Calculated properties

| crystal | symmetry | case | theory | mean distance to the nearest neighbour [Å] | mean distance from the Ga site to its 6 nearest neighbours [Å] |
|---|---|---|---|---|---|
| ordered GaAs₀.₈Sb₀.₂ | R-3m | with the lattice vectors of In₅As₄Sb | r2SCAN meta-GGA | 2.648 | 2.927 |